DFT results

Within RPBE//rev-vdW-DF2, monoclinic zirconium dioxide (remark: not checked against measurements) is found to have a heat of formation at 298 K from solid zirconium and O2 gas at 1 bar, with harmonic phonons of -3.206 eV atom⁻¹. Within PBEsol, Al0.67Sc0.33N with 16.7% cation-site B doping in the layered-hexagonal (h-BN-type) phase, layers held planar (wz (0001) in-plane lattice, ε_∥ = +2%, 1 SQS, Al24Sc16B8N48) (remark: not checked against measurements) is found to have a lattice parameter a of 3.287 Å and a c-axis lattice constant of 4.575 Å. Within r2SCAN+rVV10, isolated Na atom on suspended pristine graphene (remark: this method missed its lab check; may not be converged) is found to have a binding strength at the deepest site, measured from the isolated atom (positive if bound) of 0.92 eV, an energy at the top of the pass-through barrier, relative to the atom far from the sheet of 12.31 eV, an energy of the Na atom at its global minimum site, bulk Na as reference of 0.21 eV and an E_TS for penetration vs. bulk Na of 13.44 eV. the gas-phase ion-pair formation e⁻ + CoCl2 → CoCl⁺ + Cl⁻ + e⁻ was studied in B2GP-PLYP-D3(BJ)//ωB97X-D3(BJ) (remark: not checked against measurements), where its minimum energy thermochemically required for the reaction at 0 K equals 9.34 eV. Ru(C2H4)F4 adsorbed on the Ru (0001) facet was studied in optB88-vdW//rev-vdW-DF2 (remark: the same calculation in rev-vdW-DF2 missed its lab check; some starts fell apart, so it may be short-lived), where its reaction energy to form it from solid ruthenium and gaseous CH4, HF and H2 equals 0.70 eV. The reaction O-H* + Mo(NMe2)4 → O-Mo(NMe2)3* + HNMe2 (Mo(NMe2)4 = tetrakis(dimethylamido)molybdenum) at a full inhibitor layer of (dimethylamino)trimethylsilane (bound by SiMe3(NMe2) + H* → SiC3H9* + C2H7N; 2.7 per nm²), less one molecule per cell, on amorphous Al2O3 with 7.2 OH per 100 Å² of surface (A = 1.11 nm² per cell) was studied in r2SCAN+rVV10 (remark: its electronic state is in doubt; one patch of a glass that a learned potential made; the slab has a lower form), where its reacting H–N bond distance at the saddle point equals 1.41 Å, its reacting Mo–O bond distance at the saddle point equals 2.24 Å, its reacting O–H bond distance at the saddle point equals 1.12 Å and its reacting Mo–N bond distance at the saddle point equals 2.24 Å. the reaction chain-C6* → CCCC* + C2* on Si-terminated CoSi2(111) (chain-C6: a chain of bare carbon atoms) was studied in optB88-vdW//rev-vdW-DF2 (remark: the same calculation in rev-vdW-DF2 missed its lab check; the surface itself rearranges), where its intrinsic activation energy of the surface step, from the adsorbed reactant equals 0.94 eV. The Mn-Mn pair (Mn on Al's site) in Al (space group Fm-3m) (108-site supercell) was studied in RPBE on rescaled r2SCAN geometries (remark: the same calculation in r2SCAN missed its lab check on indium's pairs in Cu and Ag; takes r2SCAN's k-mesh correction, which is too large for this functional; may not be converged with the k-mesh), where its binding energy of the lowest-energy configuration found (positive = attractive) equals 0.090 eV. An O atom (bonded to 4 Zn; to 5 Zn without the defect; 3.43 Å from the defect) at interstitial H (charge +1; as a hydroxyl; nearest metals Zn at 2.4 Å, Zn at 2.4 Å, Zn at 2.6 Å, Zn at 2.7 Å and Zn at 2.7 Å) in amorphous In-Zn-O with In:Zn = 1:5 was studied in HSE06 on r2SCAN geometries (remark: such values missed their lab check; a learned potential made the glass), where its ¹⁷O quadrupole coupling constant (C_Q) equals 1.92 MHz. Within BEEF-vdW on rescaled rev-vdW-DF2 geometries, one titanium atom incorporated on the aluminum sublattice of IrAl at 2.2 Å below the Al/Ir-terminated (110) face (remark: the same calculation in rev-vdW-DF2 missed its lab check on pure metals) is found to have a substitution energy of Ti for Al relative to bulk Ti and bulk Al of -0.23 eV and a segregation energy ΔE_seg referenced to a like site 4.4 Å beneath the surface (negative values favour this site) of -0.28 eV. A Si atom (bonded to 3 H and Si; one of 2 alike) of gaseous trisilane (Si3H8) (molecule in vacuo) was studied in PBEsol ΔSCF on r2SCAN+rVV10 geometries, where its Si 2p3/2 binding energy (referenced to the vacuum level, calibrated to one measured line) equals 106.48 eV and its ΔBE(Si 2p3/2) vs. gas-phase SiH4 (reference Si bonded to 4 H) equals -0.62 eV. The exchange of a host Mo atom with a neighboring Mo vacancy in molybdenum (Mo) (space group Im-3m) (2.73 Å hop along (0.5, 0.5, 0.5) in fractional coordinates) was studied in PBEsol + a wind-force scattering model (remark: the same calculation in r2SCAN missed its lab check; its sign is often wrong in transition metals), where its K (= Z*_w·ρ, j ∥ jump direction, negative along the electron flow) equals 68 μΩ cm. a Ga DB backed by three N atoms near the interface of Si3N4 with the polar faces of Al0.25Ga0.75N (0.6 Å into the Al0.25Ga0.75N from interface 1, the metal face, (0001), of Al0.25Ga0.75N against Si3N4, total charge 0, reaction: Ga• + H2O → Ga-OH + H) was studied in RPBE (remark: one path at one site in one model; the bonds that change differ from those named; the products have a lower arrangement; not checked against measurements), where its ΔE_FS vs. DB⁰ + H2O(g) equals 0.77 eV. Within LAK on r2SCAN geometries, an In atom (with a share of the trapped electrons; neighbours O at 2.20, 2.20, 2.22 and 2.40 Å; nearest metal Ga at 2.91 Å; 1.76 Å from the defect) at an O vacancy (charge 0; the missing O was bonded to 1 In and 3 Ga; nearest metals In at 1.8 Å, Ga at 1.9 Å, Ga at 2.3 Å, Ga at 2.3 Å and Ga at 3.2 Å) in amorphous In-Ga oxide (In:Ga = 1:2) (remark: such values missed their lab check, which had only other elements; a learned potential made the glass) is found to have a C_Q (e²qQ/h) of ¹¹⁵In of 359 MHz and an EFG tensor asymmetry of 0.83. gaseous AlH2Ph⁺ (doublet, cation of: dihydrido(phenyl)aluminium) was studied in ωB97X-D3(BJ), where its center-to-ligand Al-H separation equals 1.565 Å, its center-to-ligand Al-C separation equals 2.048 Å, its angle between the Al–C and Al–H bonds equals 113 deg and its H–Al–H angle equals 135 deg. the gas-phase dissociation SiMe(SH) → Si(SH) + CH3 was studied in PBE0-D3(BJ)//ωB97X-D3(BJ) (remark: not checked against measurements), where its bond dissociation energy (BDE) at 0 K equals 2.99 eV. an isolated pair of neutral Mg and Cs atoms (lowest electronic state found, classical scattering by the repulsive part of the potential, Mg striking Cs at rest, by laboratory energy) was studied in scalar-relativistic r2SCAN (remark: not checked against measurements), where its nuclear stopping cross section per target atom at a projectile energy of 118 eV equals 135 eV Å², its nuclear stopping cross section per target atom at a projectile energy of 355 eV equals 222 eV Å², its nuclear stopping cross section per target atom at a projectile energy of 1183 eV equals 369 eV Å² and its nuclear stopping cross section per target atom at a projectile energy of 3549 eV equals 516 eV Å². Within LAK on r2SCAN geometries, an O atom (bonded to 2 Ga and 1 Zn; 3.28 Å from the defect) at an O vacancy (charge +2; the missing O was bonded to 2 In and 2 Zn; nearest metals In at 2.0 Å, In at 2.2 Å, Zn at 2.7 Å, Zn at 3.2 Å and Zn at 3.7 Å) in amorphous InGaZnO_x (In/Ga/Zn molar ratio 1/3/2) (remark: such values missed their lab check; a learned potential made the glass) is found to have a ¹⁷O quadrupole coupling constant (C_Q) of 5.56 MHz. The reaction SiH2CH3* → SiH* + CH4(g) (elimination from an adsorbed fragment; the group's CH3 leaves with one of its own H atoms) at the two atoms of one dimer (Si-SiH2CH3 and Si-H) on otherwise H-covered Si(001)-2×1 (2.36 nm² cell) was studied in transition-state theory on ωB97M-V//r2SCAN+rVV10 (remark: not checked against measurements), where its log10(k/s⁻¹) at 400 °C equals -8.2, its log10(k/s⁻¹) at 600 °C equals -3.2, its log10(k/s⁻¹) at 800 °C equals -0.1 and its log10(k/s⁻¹) at 1000 °C equals 2.1. Within r2SCAN+rVV10 with HSE06 band edges, Ni_{Zn} in zinc blende ZnTe (at the chemical-potential limit giving the lowest formation energy, Δμ(Ni) = -0.01 eV, Δμ(Zn) = -0.67 eV (elemental references)) (remark: not checked against measurements) is found to have a charge-state 0 formation energy (E_F at the VB maximum) of 0.69 eV, a charge-state -1 formation energy (E_F at the VB maximum) of 1.83 eV, a charge-state -2 formation energy (E_F at the VB maximum) of 3.97 eV and an energy of defect formation with the Fermi level at the gap centre of 0.67 eV. An In atom (bonded to 5 O at 2.09 to 2.43 Å) in low-density amorphous structure of InGaZnO4 at 5.53 grams per cubic centimetre (undefected host, quenched structure no. 1) was studied in r²SCAN (remark: such values missed their lab check, which had only other elements; a learned potential made the glass), where its C_Q (e²qQ/h) of ¹¹⁵In equals -189 MHz and its EFG tensor asymmetry equals 0.35. the reaction Al(C2H5)3* → Al(C2H5)2* + C2H5* on Al/Ni-terminated NiAl(110) precovered with 6.4 CO per nm² (in-plane cell area 0.94 nm²) was studied in rev-vdW-DF2 (remark: this method missed its lab check on clean surfaces' barriers; the saddle has no imaginary mode on a rigid slab; it binds differently on the clean surface), where its ΔE_TS relative to the clean surface (gas-phase reference for both) equals 0.48 eV. the S + Kr system (two neutral atoms in free space) (lab energies for S on stationary Kr, classical scattering off the repulsive wall of the lowest electronic state found) was studied in scalar-relativistic r2SCAN (remark: not checked against measurements), where its nuclear stopping cross section per target atom at a projectile energy of 138 eV equals 219 eV Å², its nuclear stopping cross section per target atom at a projectile energy of 415 eV equals 385 eV Å², its nuclear stopping cross section per target atom at a projectile energy of 1383 eV equals 612 eV Å² and its nuclear stopping cross section per target atom at a projectile energy of 4148 eV equals 870 eV Å². an isolated pair of neutral Ba and Lu atoms (lowest electronic state found, spin-unrestricted) was studied in scalar-relativistic Hartree-Fock (remark: unlike r2SCAN's), where its number of spin-up minus spin-down electrons with the atoms 2.6 Å apart equals 1 and its number of spin-up minus spin-down electrons with the atoms 2.8 Å apart equals 1. Within PBE0-D3(BJ), the gas-phase reaction Ta(OH) → Ta + OH (remark: spin-orbit coupling is treated only roughly) is found to have a reactant Ta-O distance to the leaving group of 1.808 Å, a sum of Wiberg-Mayer bond orders to the leaving ligand of 1.37, a relaxed force constant of the bond that breaks of 249 N/m, a net charge on the dissociating ligand in the undissociated reactant from Bader analysis of -0.58 e and an electronic bond dissociation energy without fragment relaxation of 489 kJ/mol. The reaction [C6H6N]* + SiH2I2 → I* + [C6H6N]SiH2I* at a full inhibitor layer of aniline (bound by aniline → C6H6N* + ½ H2; 4.5 per nm²), less one molecule per cell, on bare TiN(100) (1.78 nm² cell) was studied in rev-vdW-DF2//r2SCAN+rVV10 (remark: not checked against measurements), where its transition-state energy relative to the separated reactants equals 0.55 eV and its activation energy E_a referenced to the adsorbed state equals 1.24 eV. Within ωB97M-V//ωB97X-D3(BJ), the appearance of H⁺ from gaseous C2HCl3 under electron impact (co-products: CCl2CCl + 2 e⁻) (parent molecule: trichloroethylene) is found to have a minimum energy thermochemically required for the reaction at 0 K of 18.18 eV. Within one-shot HSE06 on r2SCAN+rVV10 orbitals and geometries, a freestanding (001)-oriented HfO2 thin film 6 cation layers thick, cut from the ferroelectric orthorhombic Pca2_1 phase (P ∥ c, 1×2 supercell of area 52 Å², 2 OH⁻/H⁺ adsorbate pairs on the +/− polar faces, 1 Mg on Hf sites plus 1 V_O, dopants in the first cation layer at the + face) (remark: not checked against measurements) is found to have a solution energy (taking up rock-salt MgO and giving off monoclinic HfO2) of 0.198 eV per Mg. Al(CH3)I adsorbed on Al-terminated Al3Ti(110) was studied in r2SCAN+rVV10//rev-vdW-DF2 (remark: the same calculation in rev-vdW-DF2 missed its lab check), where its reaction energy to form it from solid aluminum and gaseous CH4, HI and H2 equals -1.75 eV. Within transition-state theory on r2SCAN+rVV10, the reaction Mo(CO)6 → Mo(CO)5* + CO at a full inhibitor layer of HCOOH (bound by HCOOH + NH2* → CHO2* + NH3; 4.3 per nm²) on NH2/NH-terminated amorphous Si3N4 (4.3 NH2/nm², 4.3 NH/nm²) (at a gas pressure of 10 Pa, in a 1.16 nm² simulation cell) (remark: not checked against measurements; an unconfirmed saddle; its edge-sharing tetrahedra may be unusually reactive; one patch of a glass that a learned potential made; the separated products may be too high; the slab has a lower form; with estimated vibrations) is found to have a log10(net TOF / s⁻¹) at 150 °C, without competing reactions of -10.3, a log10(net TOF / s⁻¹) at 250 °C, without competing reactions of -8.4 and a log10(net TOF / s⁻¹) at 350 °C, without competing reactions of -7.0. the gas-phase reaction Ag(NMe2) → AgH + MeN=CH2 was studied in PBE0-D3(BJ), where its imaginary frequency of the transition state (absolute value) equals 957 cm-1, its C···H separation in the TS structure for the bond undergoing scission equals 1.456 Å, its Ag···N separation in the TS structure for the bond undergoing scission equals 2.369 Å and its TS Ag-H bond distance (bond being made) equals 1.853 Å. Within LDA on r2SCAN+rVV10 geometries, a freestanding (011)-oriented Hf0.5Zr0.5O2 thin film 8 cation layers thick, cut from the ferroelectric orthorhombic Pca2_1 phase (polar c axis, layer-by-layer Hf/Zr ordering, 1 adsorbed HCl per face per 37 Å² surface unit cell) (remark: not checked against measurements; includes the effect of the field from its faces' net charge; it may have no barrier to the lower form; rough, as the bare film leaves this phase; only metastable) is found to have a total-energy change on adsorption per HCl added to the pristine slab (negative if stabilizing) of -1.470 eV.